{"compound": "anatase TiO2 with 2 Al for Ti and 1 O vacancy in 8 formula units", "system": "lowest arrangement found, (001) film at -2% biaxial strain, space group P1, the ideal anatase cell's axes a ≤ b, single domain at 0 K and fixed strain", "method": "r2SCAN+rVV10 with PBEsol's Born charges and ε∞", "remark": "this method missed its lab check; the anatase cell is partly reconstructed; functionals give different forms of the anatase cell", "out-of-plane dielectric constant between fields of ±1 MV/cm": 21.2, "P(1 MV/cm) − P(0) along the film normal [μC cm⁻²]": 1.79, "out-of-plane Wst at 1 MV/cm [J/cm³]": 0.90}
{"compound": "second intermediate in the aqueous cleavage of the Si-O bond of Si(OH)3-OAl(OH)2(H2O) (a cluster model of a silicate of Al) by HF with H3O⁺", "system": "3 further explicit waters, etchant at 1 mol/L, its parts already together, associative path; at this point: adduct", "method": "B3LYP-D4/C-PCM", "interatomic distance r(Si-O) for the bond to the departing group [angstrom]": 1.889, "d(Si–F) of the new bond [angstrom]": 1.698, "bond angle between the newly attached and departing groups [deg]": 176}
{"compound": "a 4-atom Rh cluster on monolayer MoSe2", "system": "unreacted with the surface", "method": "HSE06+D3(BJ)//r2SCAN+rVV10", "remark": "the same calculation in r2SCAN+rVV10 missed its lab check; the flat form isn't level", "energy of the heaped or upright form less the flat-lying form [eV]": -0.66}
{"compound": "reaction Ru(cymene)(chd)* → Ru(cyclo[CH2CHCHCHCHCH])(cymene)* + H* on Ru(0001) precovered with 5.0 H per nm²", "system": "1.59 nm² cell, chd: 1,3-cyclohexadiene, cymene: p-cymene", "method": "harmonic transition-state theory on rev-vdW-DF2", "remark": "this method missed its lab check on clean surfaces' barriers; the search may have missed a lower arrangement of the layer; may be too fast, as any rise to the separated fragments isn't counted", "log10(kf/s⁻¹) at 200 °C": 5.7, "log10(kf/s⁻¹) at 300 °C": 7.1, "log10(kf/s⁻¹) at 400 °C": 8.1}
{"compound": "Ti_Al substitution in the TiN(001)/amorphous Al₂O₃/TiN(001) sandwich", "system": "interface 1, 2.0 Å from the electrode's outermost plane, site with 4 O neighbours, 8.6×10¹³ per cm²", "method": "DFT (PBEsol)", "remark": "one site in one model; the defect moves or rebonds away from this site; includes a wider rearrangement of the stack; another form of the defect shifts it differently; only its sign was checked against measurements", "change in electron barrier height, ΔΦB,n (positive = higher EWF) [eV]": 0.53}
{"compound": "low-density non-crystalline InGaZnO₄ (mass density 4.75 g/cm³)", "system": "Zn atom (bonded to 4 O; 2.86 Å from the defect) at interstitial H (charge -1; as a hydroxyl; nearest metals Zn at 2.6 Å, In at 2.8 Å, In at 2.8 Å, Zn at 2.9 Å and Zn at 3.1 Å)", "method": "HSE06 on r2SCAN geometries", "remark": "such values missed their lab check; a learned potential made the glass; it may ionize in a larger cell; metals trap two of the electrons, and in HSE06 such forms are almost never as stable as charge +1", "C_Q(⁶⁷Zn) [MHz]": 20.6}
{"compound": "gas-phase reaction SiH₂Cl₂ + H₂O₂ → SiHCl₂OOH + H₂", "method": "ωB97X-D3(BJ)", "d(Si-H) for the reacting bond of reactant 1 [angstrom]": 1.47, "Mayer's bond order for the reacting silicon-hydrogen bond in the first-listed reactant": 0.94, "q(Si) (Hirshfeld, reactant 1) [e]": 0.35, "reacting H-O bond distance in reactant 2 [angstrom]": 0.97, "Mayer bond order (MBO) of the reactive H–O bond in the second reactant": 0.98}
{"compound": "S/Mo(110) with 10.7 S atoms nm⁻² adsorbed on the originally clean surface", "system": "reaction H2S(g) → S(surface) + H2(g), cell area 0.84 nm²", "method": "rev-vdW-DF2//r2SCAN+rVV10", "remark": "r2SCAN+rVV10 missed its lab check", "mean reaction energy between zero coverage and this coverage [eV]": -2.34}
{"compound": "bare Cu(111)", "system": "In atom (in CH3In; bonded to C, and to 3 Cu of the surface) of reacted InMe3 (split into CH3In (on Cu) and 2 × CH3 (on Cu)), coverage 1.14 per nm²", "method": "r2SCAN+rVV10", "remark": "other products may be lower", "r(In-C) [angstrom]": 2.16, "distance from In to the nearest surface Cu atom [angstrom]": 2.54, "longest adsorbate–surface In–Cu bond [angstrom]": 2.67, "height above the topmost non-hydrogen atom of the adsorbate-free surface [angstrom]": 2.1}
{"compound": "wurtzite AlN with 20.8% B on the cation sublattice", "system": "0 GPa, Al₃₈B₁₀N₄₈ quasirandom supercell, single configuration, one polar domain", "method": "r2SCAN+rVV10", "remark": "not checked against measurements", "stiffness tensor element c11 [GPa]": 446, "stiffness tensor element c12 [GPa]": 150, "stiffness tensor element c13 [GPa]": 124, "stiffness tensor element c33 [GPa]": 410, "stiffness tensor element c44 [GPa]": 136}
{"compound": "stack of monoclinic HfO2(010) between W(110) electrodes", "system": "int. 2", "method": "DFT (r2SCAN)", "remark": "one small model of the interface", "density per area of W–Hf bonds joining the electrode to the oxide [per nm²]": 4.7, "mean electrode-to-oxide W-Hf bond length [angstrom]": 3.08, "density per area of W–O bonds joining the electrode to the oxide [per nm²]": 13.1, "mean electrode-to-oxide W-O bond length [angstrom]": 2.15}
{"compound": "amorphous 2:1:3 indium-gallium-zinc oxide", "system": "In atom (bonded to 5 O at 2.08 to 2.16 Å), sample 2, generated by quenching, no defect introduced", "method": "DFT (r2SCAN)", "remark": "such values missed their lab check, which had only other elements; a learned potential made the glass", "¹¹⁵In nuclear quadrupole coupling constant (C_Q) [MHz]": 152, "EFG tensor asymmetry": 0.26}
{"compound": "electron-impact fragmentation of VOF₃ gas into the cation VF₃⁺ and the atomic anion O⁻", "method": "B2GP-PLYP-D3(BJ)//ωB97X-D3(BJ)", "remark": "not checked against measurements", "0 K thermochemical threshold energy [eV]": 14.89}
{"compound": "Ru_Mo–V_S complex in free-standing monolayer 2H-MoS₂", "method": "hybrid DFT (HSE06)", "remark": "not checked against measurements", "association energy (positive = bound) for neutral defects [eV]": 1.70}
{"compound": "gas-phase dissociative electron attachment e⁻ + HfCl3(acac) → HfCl3⁻ + acac", "system": "acac: acetylacetonato", "method": "r2SCAN-D4//ωB97X-D3(BJ)", "remark": "not checked against measurements", "0 K thermochemical threshold energy [eV]": 4.40}
{"compound": "gas-phase reaction Hf(OEt)4 → Hf(OEt)3 + OEt", "method": "a collision-limit estimate on ωB97M(2)//PBE0-D3(BJ)", "remark": "not checked against measurements", "log₁₀ of the upper-bound high-pressure-limit rate coefficient in s⁻¹ at 200 °C": -34.0, "log₁₀ of the upper-bound high-pressure-limit rate coefficient in s⁻¹ at 300 °C": -24.5, "log₁₀ of the upper-bound high-pressure-limit rate coefficient in s⁻¹ at 400 °C": -17.8}
{"compound": "c-In₂O₃", "system": "pair made of substitutional Zn on the In site and an O-site vacancy, charge +1, on the In site with 6 O at 2.13 to 2.23 Å, atom: Zn with 5 O at 2.01 to 2.17 Å, part of the defect", "method": "PBEsol ΔSCF on r2SCAN geometries", "remark": "such values missed their lab check, which had only other elements", "Zn 2p binding energy minus that of zinc substituting for indium in charge state -1 [eV]": 0.96}
{"compound": "CuAu-ordered AlGaAs₂", "system": "substitutional Cd on the Ga site, ordered alloy, elemental reference states for all atomic chemical potentials", "method": "hybrid DFT (HSE06)", "remark": "not checked against measurements", "formation energy for EF in the middle of the band gap [eV]": 0.89, "most stable charge state with the Fermi level at midgap [e]": -1, "E_f(q = 0, EF = E_VBM) [eV]": 1.53, "E_f(q = -1, EF = E_VBM) [eV]": 1.81}
{"compound": "gas-phase ion-pair formation e⁻ + Mo(EtCp)(CO) → Mo(EtCp)⁻ + CO⁺ + e⁻", "method": "PBE0-D3(BJ)//ωB97X-D3(BJ)", "remark": "not checked against measurements", "0 K thermochemical threshold energy [eV]": 15.46}
{"compound": "alpha-quartz SiO2", "space_group": "P3221", "system": "interstitial F next to interstitial H, charge 0, C1 symmetry, local vibrational mode: the highest of 3, mainly a stretch of O-H", "method": "RPBE at r2SCAN's lattice", "harmonic mode frequency ω (72-site supercell, Brillouin zone sampled at one point) [cm^-1]": 3556}
{"compound": "elementary step SiHCl₂* → SiHCl* + Cl* on the Si-terminated (210) surface of TiSi (cell with b < c < a)", "method": "harmonic transition-state theory on RPBE//rev-vdW-DF2", "log10(kf/s⁻¹) at 200 °C": 11.3, "log10(kf/s⁻¹) at 300 °C": 11.6, "log10(kf/s⁻¹) at 400 °C": 11.8, "log10 kb (s⁻¹ per site, unit coverages) at 300 °C": 9.9}
{"compound": "monoclinic HfO₂", "space_group": "P2₁/c", "system": "pair made of substitutional Al on the Hf site and substitutional N on the O site, defect charge +1, S = 1/2, O position (3 × Hf, d_avg = 2.08 Å), ~C1 point symmetry", "method": "r2SCAN on HSE06 geometries", "remark": "this charge is never the stable one", "spin population summed over all Al atoms [electrons]": 0.00, "spin population summed over all Hf atoms [electrons]": 0.00, "spin population summed over all N atoms [electrons]": 0.74, "spin population summed over all O atoms [electrons]": 0.26}
{"compound": "bare Co(0001)", "system": "(cyclopentadienyl)trimethoxohafnium adsorbed, 0.84 nm² cell", "method": "transition-state theory on r2SCAN+rVV10", "remark": "crowded by its periodic images", "Arrhenius desorption activation energy of the intact molecule at 250 °C [eV]": 2.00, "log10(A_des / s⁻¹) for molecular desorption at 250 °C": 21.2, "decadic logarithm of the molecular desorption rate constant in s⁻¹ at 150 °C": -2.6, "decadic logarithm of the molecular desorption rate constant in s⁻¹ at 250 °C": 2.0, "decadic logarithm of the molecular desorption rate constant in s⁻¹ at 350 °C": 5.1, "decadic logarithm of the molecular desorption rate constant in s⁻¹ at 450 °C": 7.2}
{"compound": "SnF(OH)₃(g) dissociating to SnF(OH)₂(g) and OH(g)", "method": "B2GP-PLYP-D3(BJ)//ωB97X-D3(BJ)", "remark": "not checked against measurements", "bond strength (BDE, 0 K) [eV]": 3.68}
{"compound": "dissociation of adsorbed Al(C₂H₅)Cl into Al(C₂H₅)* and Cl* on Al-terminated Al₃Ti(110)", "method": "harmonic transition-state theory on RPBE//rev-vdW-DF2", "log10(kf/s⁻¹) at 200 °C": 10.8, "log10(kf/s⁻¹) at 300 °C": 11.1, "log10(kf/s⁻¹) at 400 °C": 11.4, "log10 kb (s⁻¹ per site, unit coverages) at 300 °C": 12.1}
{"compound": "clean W(110)", "system": "reaction [C5H7O2]* + Mo(NMe2)4 → NMe2* + [C5H7O2]Mo(NMe2)3* (Mo(NMe2)4 = tetrakis(dimethylamido)molybdenum) at a full inhibitor layer of acetylacetone (enol) (bound by Hacac → C5H7O2* + ½ H2; 2.7 per nm²), less one molecule per cell,, in-plane cell area 1.48 nm², pressure of the gas 10 Pa", "method": "transition-state theory on rev-vdW-DF2//r2SCAN+rVV10", "remark": "not checked against measurements; from a constrained structure, not a true saddle; its electronic state is in doubt; with estimated vibrations", "log10 k_fwd (k_fwd in s⁻¹, adsorbed reactant) at 250 °C": -16.1}
{"compound": "ZrO₂ in the polar orthorhombic Pca2_1 structure with Ga replacing 6.25% and Sc replacing 6.25% of the cations, charge-balanced by vacancies on 3.12% of the O sites", "system": "fully relaxed (zero stress), one Zr₂₈Ga₂Sc₂O₆₂ SQS realization, single ferroelectric domain, Voigt axes 1 ∥ long lattice vector and 3 ∥ P counted from fluorite", "method": "r2SCAN+rVV10", "remark": "not checked against measurements; the polar phase is strongly distorted; uncertain, as one strain is very soft", "d31 [pm/V]": -0.4, "d32 [pm/V]": -7.0, "d15 [pm/V]": -2.3, "d24 [pm/V]": 16.1}
{"compound": "B2 RuAl", "space_group": "Pm-3m", "system": "Sc on Al's site", "method": "DFT (r2SCAN)", "remark": "not checked against measurements", "relaxation volume [Å3]": 6.2, "dE_f/dε for biaxial strain in the (001) plane, tension positive [meV/%]": -91, "formation energy change per unit tensile strain under [100] uniaxial stress [meV/%]": -31}
{"compound": "clean anatase TiO₂ (101) slab", "system": "reaction Ti* + CH3OH(g) → Ti(OCH3)* + H* (on O) at a top Ti atom (originally bonded to 5 O), cell area 1.55 nm²", "method": "ωB97M-V//r2SCAN+rVV10", "remark": "not checked against measurements", "ΔE_uptake of the ligand [eV]": -0.94}
{"compound": "gaseous AlH2(SiH3)", "system": "name: dihydrido(silyl)aluminium", "method": "ωB97M-V//ωB97X-D3(BJ)", "remark": "not checked against measurements", "vertical ionization energy [eV]": 9.83, "IP_ad [eV]": 8.93, "vertical EA [eV]": 0.46, "adiabatic electron affinity (EA_a) [eV]": 0.72, "vertical photodetachment energy of the anion [eV]": 1.31}
{"compound": "gas-phase reaction SnCl4(C2H4) → SnCl4 + C2H4", "method": "r2SCAN-D4//PBE0-D3(BJ)", "remark": "not checked against measurements; a ligand is only loosely held", "ΔH_diss(298 K) of the bond [kJ/mol]": 8.5}
{"compound": "gas-phase reaction SnCp2 → SnCp + Cp", "method": "PBE0-D3(BJ)", "remark": "not checked against measurements", "ΔH_diss(298 K) of the bond [kJ/mol]": 267.4, "entropy of reaction at 298 K and 1 bar [J/(mol K)]": 205}